We ran r2SCAN on a Zn atom (bonded to 3 O; to 4 O without the defect; 2.61 Å from the defect) at an O vacancy (charge 0; the missing O was bonded to 1 Ga and 3 Zn; nearest metals Ga at 1.6 Å, Zn at 1.7 Å, Zn at 2.5 Å, Zn at 2.6 Å and Zn at 3.7 Å) in amorphous InGaZnO4 of low density (5.24 g/cm³) (remark: not checked against measurements; a learned potential made the glass; with the core hole its sign may differ) and found that its initial-state contribution to the Zn 1s binding energy shift from the average over Zn atoms in the defect-free film is 0.82 eV and its Zn 1s binding energy shift without final-state effects, relative to the same atom in the absence of the defect is 0.67 eV.